Computed values

Ru(0001)-p(2×2)-O (θ = 1/4, hcp sites), surface Ru atom (bonded to 9 Ru, and to N of the adsorbate; 1.1 Å below the adsorbate-free surface's top heavy atom; one of 2 alike) beside reacted Sn(NMe2)4 (split into C6H18N3Sn (on Ru) and C2H6N (on Ru)), θ = 0.99 nm⁻² | r2SCAN+rVV10 (remark: other products may be lower) | Ru-Ru bond length (min): 2.62 angstrom | max. Ru-Ru bond distance: 2.73 angstrom | Ru(surface)-N(adsorbate) bond distance: 2.26 angstrom